First-principles data

Crystal  Space group  System  Theory  Remark  Result
hydroxylated α-cristobalite SiO2(101) (single silanols, 4.9 OH/nm²)  -  reaction O-AlMe(OiPr)* + N2O → O-Al(OMe)(OiPr)* + N2 (oxidant's insertion; following O-H* + AlMe2(OiPr) → O-AlMe(OiPr)* + CH4; the grafted Al is bonded to one O and one OH of the surface), slab area 1.63 nm² per cell  r2SCAN+rVV10  -  length of the newly formed Al–O bond in the product 1.70 Å; length of the newly formed C–O bond in the product 1.41 Å
alpha-Al2O3  #167  defect pair of a calcium atom occupying an aluminum lattice site and an aluminum-site vacancy (Ca_Al–V_Al), charge -3, spin 1/2, about C1 symmetry, nucleus: Al with 6 O at 1.82 to 1.97 Å, 3.86 Å from the atom with the most spin  HSE  the sign means little, as η is near 1  ²⁷Al C_Q -2.44 MHz; quadrupolar asymmetry parameter η_Q 0.94
H-terminated Si(110) (apart from the reaction site)  -  band of the bend of SiH bonded to three Si (8 modes per cell) beside the reacting site before the step SiCl4(g) → SiCl3* + Cl* (at two bonded surface atoms (bare Si and bare Si)), supercell cross-section 1.3 nm²  rev-vdW-DF2  not checked against measurements  infrared band strength per cell for out-of-plane polarisation 4.7 km/mol
Rh(111) + 16.1 Cl/nm² (adsorbed on the bare surface)  -  0.75 nm^2 surface supercell  r2SCAN+rVV10  a rebuilt layer, which a real surface needn't reach; r2SCAN+rVV10's magnetism here may be an artefact  initial-state mean Bader charge of the surface rhodium atoms that go on to bond 1 added Cl -0.04 e; q_Rh from Bader analysis, averaged over surface Rh with 1 bonded added Cl, after modification 0.17 e; mean Rh–Rh back-bond length before modification, for back bonds that stay intact, surface Rh bonded to 1 of the added Cl 2.668 Å; mean bond distance from surface Rh carrying 1 added Cl to its back-bonded Rh neighbours, intact bonds, after modification 2.670 Å
non-crystalline In-Zn oxide of metal composition In:Zn = 5:1  -  interstitial H (charge 0; as H on metal; nearest metals In at 2.0 Å, In at 2.1 Å, Zn at 3.1 Å, In at 3.2 Å and In at 3.5 Å)  HSE  not checked against measurements; a learned potential made the glass; the structure isn't a minimum in HSE06  −U/2 with U = E(q+1) + E(q−1) − 2E(q), positive if this form is never stable, counting only the hydride at -1 2.25 eV
amorphous In-Ga-Zn-O (In:Ga:Zn = 10:1:1)  -  O atom (bonded to 3 In; 3.49 Å from the defect) at an O vacancy (charge +2; the missing O was bonded to 4 In; nearest metals In at 2.2 Å, In at 2.4 Å, In at 2.7 Å, In at 2.8 Å and In at 3.5 Å)  LAK on r2SCAN geometries  such values missed their lab check; a learned potential made the glass  ¹⁷O quadrupole coupling constant (C_Q) 4.97 MHz
tetragonal Ti2CN  #141  antimony atom occupying a titanium lattice site (Sb_Ti), ordered alloy  r²SCAN  not checked against measurements  solution energy of Sb relative to bulk Sb and bulk Ti 7.61 eV
SiH2I2* → SiHI2* + H* step on Si-terminated NbSi2(10-12) at a CH3 precoverage of 7.8 nm⁻²  -  cell cross-section 1.53 nm^2  harmonic transition-state theory on RPBE//rev-vdW-DF2  the surface itself rearranges; the layer rearranges into a higher form than its reference, and a lower one may exist; an adsorbate has partly split; may include a further rebuilding of the surface  base-10 logarithm of the per-site reverse rate constant in s⁻¹ at 300 °C and unit coverages 0.2
gas-phase dissociative ionization e⁻ + SiBr(NMe2) → SiBr + NMe2⁺ (rearranged) + 2 e⁻  -  -  r2SCAN-D4//ωB97X-D3(BJ)  not checked against measurements  0 K thermochemical limit for the reaction 9.74 eV
amorphous Ga-Zn oxide (Ga:Zn = 5:1)  -  Ga atom (bonded to 5 O; 3.23 Å from the defect) at interstitial H (charge -1; as a hydroxyl; nearest metals Ga at 2.4 Å, Ga at 2.5 Å, Ga at 2.9 Å, Ga at 3.0 Å and Ga at 3.2 Å)  HSE06 on r2SCAN geometries  such values missed their lab check; a learned potential made the glass; metals trap two of the electrons; includes a lasting rearrangement of the glass  NQCC C_Q for Ga-71 20.9 MHz
Au hopping along the coincidence-site interface of Cu(111) with Si-terminated cubic 3C-SiC(111)  -  commensurate 13:9 interface supercell, rotated 13.9°, SiC strained -1.4%/-1.4%  r²SCAN  this method missed its lab check; an idealized interface  relative energy of substitutional Au, referenced to the most stable Au state there 0.00 eV; E(Au_Cu + V_Cu pair) − E(most stable Au state there) 0.90 eV
commensurately strained Al0.25Ga0.75N on (0001) GaN  -  N atom (bonded to 1 H at 1.00 Å and 3 Ga at 1.95 Å; bonded to the added H; 6.4 Å into the GaN from the interface at the N face (000-1) of GaN) at interstitial H (charge +1; 5.4 Å into the GaN from the interface at the N face (000-1) of GaN) in a stack  PBEsol ΔSCF on HSE06 geometries  atoms' shifts narrowly missed their lab check; one small model of the interface; the alloy is an ordered stand-in  N 1s BE shift vs. the same atom without the defect 1.09 eV; final-state contribution to the N 1s core-level shift relative to the same atom without the defect 0.38 eV
tetragonal CuAl2  #140  free-standing (101) slab, 1.12 nm thick,, 18 atomic layers, Al termination top and bottom, bulk-truncated d_12(Al–Cu) = 0.34 Å, ordered Cl adatoms (4.3 nm⁻²) on the top face only  PBEsol on rescaled r2SCAN geometries  -  DOS at E_F per conductor atom 0.308 states/(eV atom)
GaN  -  defect pair of an aluminum atom occupying a gallium lattice site and a zinc atom occupying a gallium lattice site (Al_Ga–Zn_Ga), charge 0, spin 1/2, about C1 symmetry, nucleus: Al with 4 N at 1.86 to 1.91 Å, part of the defect, 3.83 Å from the atom with the most spin  HSE  the isotropic part lacks core polarization  ²⁷Al principal hyperfine constant A_ii (smallest in magnitude) -1.88 MHz; intermediate-magnitude principal value of the ²⁷Al hyperfine tensor -2.61 MHz; largest-magnitude principal component of A(²⁷Al) -2.63 MHz
orthorhombic MoN  #62  V_Mo–He complex  r²SCAN  not checked against measurements  log₁₀ c_v for 50% He trapping at 100 °C (c_v in vacancies per host atom) -42.1; log₁₀ c_v for 50% He trapping at 400 °C (c_v in vacancies per host atom) -23.6; log₁₀ c_v for 50% He trapping at 800 °C (c_v in vacancies per host atom) -15.1
cubic Cu  #225  cobalt impurity atom on the (111) facet, unreconstructed vicinal (332), close-packed B-type steps (triangular microfacet), terrace width 11.7 Å, one Co per 7.6 Å of step length, Co adatom at an hcp terrace site  LDA on rescaled PBEsol geometries  -  magnetic moment on the Co atom 1.8 μ_B
hexagonal MoC  #187  La solute, Δμ_i ≤ 0 and vacancy E_f ≥ 0 as the only bounds on the rich limits, no limits from other compounds  RPBE on r2SCAN geometries  the same calculation in r2SCAN missed its lab check; this route is in doubt  equilibrium E_a for Mo-vacancy-assisted diffusion from the ground-state site, Mo-rich 7.10 eV; C-rich equilibrium activation enthalpy of diffusion via V_Mo, with its most stable site as the zero of energy 6.73 eV
amorphous In-Ga-Zn-O (In:Ga:Zn = 5:1:3)  -  O atom (bonded to 3 In; 3.31 Å from the defect) at an O vacancy with one H 2.5 Å away (charge -1; as H on metal; the missing O was bonded to 3 In and 1 Zn; the metals nearest to the vacant site are In at 1.6 Å, In at 1.8 Å, Zn at 2.7 Å, In at 2.7 Å and In at 3.3 Å)  r²SCAN  such values missed their lab check; a learned potential made the glass; metals trap two of the electrons, and in HSE06 such forms are almost never as stable as charge +1  ¹⁷O quadrupole coupling constant (C_Q) 4.45 MHz; η_Q 0.61
non-crystalline Ga-Zn oxide of metal composition Ga:Zn = 1:1  -  O atom (bonded to 3 Ga and 1 Zn; to 2 Ga and 2 Zn without the defect; 3.92 Å from the defect) at an O vacancy holding two H (charge +2; as one H on metal and a hydroxyl; the missing O was bonded to 2 Ga and 1 Zn; nearest metals Ga at 1.5 Å, Zn at 2.4 Å, Ga at 2.5 Å, Zn at 3.1 Å and Zn at 3.3 Å)  LAK on r2SCAN geometries  such values missed their lab check; a learned potential made the glass  ¹⁷O quadrupole coupling constant (C_Q) 2.64 MHz
non-crystalline In-Ga oxide of metal composition In:Ga = 1:1  -  In atom (neighbours O at 2.04, 2.09, 2.13, 2.14 and 2.18 Å; nearest metal Ga at 2.94 Å; 4.82 Å from the defect) at an O vacancy holding one H (charge 0; as H on metal; the missing O was bonded to 2 In and 1 Ga; nearest metals Ga at 2.0 Å, In at 2.0 Å, In at 2.1 Å, In at 3.7 Å and Ga at 3.7 Å)  LAK on r2SCAN geometries  a learned potential made the glass; it may ionize in a larger cell; this form is never the stable one in HSE06  integrated s spin density within the atom's PAW sphere 0.003 electrons; n_p↑ − n_p↓ within the atomic PAW sphere 0.001 electrons; net spin of d character in the atom's projector augmented-wave sphere 0.000 electrons
cubic Mo  #229  cleavage fracture on a (100) plane decorated with Sn_Mo substitutional defects, 2.52 Sn atoms/nm² (1 per 4 primitive in-plane cells), charge-neutral supercell, cleavage plane between atomic layers 1.58 Å apart, Sn in the crystal prior to cleavage  r²SCAN  r2SCAN probably overstates the clean faces' magnetism  Sn Bader charge -0.22 e; shortest tin-molybdenum distance 2.801 Å; elongation along the sheet normal 0.07 Å
aqueous cleavage of the Ge-Ge bond of Ge(OH)2-Ge on an edge of a ten-atom cage cut from germanium and capped with H, as on a (100) face (a cluster model of germanium) by OH⁻  -  3 additional explicit H₂O, etchant at 1 mol L⁻¹, associative reaction path  ωB97M-V/C-PCM//B3LYP-D4  this method missed its lab check; ωB97M-V's barriers for Ge and SiGe are far above those from measured etch rates  free energy of activation ΔG_act (25 °C, max. rise from reactants or any prior minimum) 65.8 kJ/mol; lg(k/s⁻¹) per bond from Eyring theory at 25 °C and c(etchant) = 1 mol/L 1.3
oxidation of the Al–N bond in the AlN cluster model AlCl2(H2O)-NH2 by Br2 in aqueous solution  -  with 3 extra water molecules treated explicitly, 1 mol L⁻¹ etchant, oxidation via a multistep mechanism  ωB97M-V/SMD//B3LYP-D4  this method missed its lab check; the metal has fewer neighbors than in many solids, so may react far more easily than its film; the metal may hold too few waters; ωB97M-V's barriers on metals are below measured ones  gas-phase electronic term ΔE‡_gas of the Gibbs energy of activation at 25 °C -25.8 kJ/mol; continuum solvation contribution to ΔG‡ at 25 °C 63.2 kJ/mol; zero-point energy contribution to the Gibbs free energy of activation at 25 °C 6.3 kJ/mol; thermal enthalpy term ΔH‡_therm of the Gibbs energy of activation at 25 °C -4.2 kJ/mol; entropy correction (-TΔS) to the Gibbs activation energy at 25 °C 67.2 kJ/mol
cubic BN (F-43m) with a 3.12% C fraction on the N sublattice (2.7×10²¹ cm⁻³)  -  periodic dopant array, charge state q = 0, cell fixed to the undoped r2SCAN lattice, local symmetry -43m, no SOC  TASK on r2SCAN geometries  not checked against measurements; another form is close in energy, and other methods may prefer it  p/N_A 1
splitting of adsorbed SiICH3 into adsorbed SiCH3 and one iodine adatom on the silicon-terminated (210) face of HfSi (axis lengths b < c < a)  -  -  harmonic transition-state theory on r2SCAN+rVV10//rev-vdW-DF2  the same calculation in rev-vdW-DF2 missed its lab check on barriers  log10(k_f/s⁻¹) at 200 °C 10.7; log10(k_f/s⁻¹) at 300 °C 11.0; log10(k_f/s⁻¹) at 400 °C 11.3; base-10 logarithm of the per-site reverse rate constant in s⁻¹ at 300 °C and unit coverages 11.6
fluorinated monoclinic HfO2(-111), with 18.3 F per nm²  -  surface Hf atom (bonded to 5 F and 2 O, and to N of the adsorbate; 1.1 Å below the adsorbate-free surface's top heavy atom) beside intact adsorbed Zr(NMe2)4, coverage 0.76 per nm²  PBEsol ΔSCF on r2SCAN+rVV10 geometries  its lab check passed, but had no case like this; the surface is metastable, as it has a lower form; a bond of the surface opens; less sure for a transition metal in a compound  XPS chemical shift of Hf 4f7/2 from the substrate component 1.25 eV
O vacancy near the interface of m-HfO2(001) on a-SiO2  -  0.5 Å into the monoclinic HfO2 from interface 2, total charge 0, reaction: the O vacancy + H2 → 2 H on its cations  HSE06 + transition-state theory with a kT/h prefactor  one path at one site in one model; not checked against measurements  common logarithm of the zero-point-corrected back-reaction rate in s⁻¹ at 125 °C -18.6; common logarithm of the zero-point-corrected back-reaction rate in s⁻¹ at 400 °C -5.5
monoclinic ZrO2  #14  defect pair of a silicon atom occupying a zirconium lattice site and a zirconium-site vacancy (Si_Zr–V_Zr), C1 geometry, q = -4  PBEsol at r2SCAN's lattice  -  average Si–O bond length over 2 bonds to the defect Si 1.592 Å
Pb2ZrTiO6  R3m, No. 160  lead-site erbium, at the 3a Wyckoff position with 9 O nearest neighbours, average distance 2.77 Å  DD-RSH-CAM  this method missed its lab check; 4f levels left out  (1+/0) level relative to the valence band maximum 3.18 eV; (1+/0) level's depth below the conduction band minimum 1.24 eV
cubic Y2O3  #206  defect pair of a silicon atom occupying an yttrium lattice site and a zirconium atom occupying an yttrium lattice site (Si_Y–Zr_Y), most favourable atomic arrangement for each defect charge  HSE  the supercell may bias an open shell's anisotropy; not checked against measurements  lower bound over defect orientations of the formation energy change per unit tensile biaxial strain in the (001) plane, charge -1, Fermi level at VBM -71 meV/%; (dE_f/dε_∥)_max over orientations, (001) biaxial strain, tension positive, q = -1, E_F = E_VBM 83 meV/%; minimum ∂E_form/∂ε over orientations, uniaxial tension along [110] with lateral relaxation, charge state -1, Fermi level at E_v -44 meV/%; strain coefficient of the formation energy (tension positive) for uniaxial loading along [110] with free lateral relaxation, most positive over orientations, charge -1, Fermi level at E_V 97 meV/%
clean (10-10)-oriented AlN surface  -  surface Al atom (bonded to 3 N, and to O of the adsorbate; level with the adsorbate-free surface's top heavy atom; Al-N 1.83 to 1.94 Å, Al-adsorbate O 1.90 Å) beside intact adsorbed CoCp(CO)2, surface coverage 1.08 nm⁻²  r2SCAN ΔSCF on r2SCAN+rVV10 geometries  its lab check passed, but had no case like this  XPS chemical shift of Al 2p3/2 from the substrate component 1.35 eV; initial-state component of the Al 2p3/2 binding energy shift with respect to the substrate line 1.24 eV; core-hole screening contribution to the Al 2p3/2 BE shift relative to the substrate signal 0.11 eV
non-crystalline Ga-Zn oxide of metal composition Ga:Zn = 1:2  -  O atom (bonded to 1 Ga and 2 Zn; 3.15 Å from the defect) at interstitial H (charge +1; as a hydroxyl; nearest metals Zn at 2.4 Å, Zn at 2.5 Å, Zn at 2.6 Å, Zn at 3.2 Å and Zn at 3.2 Å)  r²SCAN  not checked against measurements; a learned potential made the glass; without the cell's charged background, about 0.2 eV higher per unit of positive charge; with the core hole its sign may differ  initial-state chemical shift of the O 1s binding energy from its mean in the defect-free film -0.43 eV; O 1s binding energy shift in the initial-state approximation, relative to the same atom without the defect -0.13 eV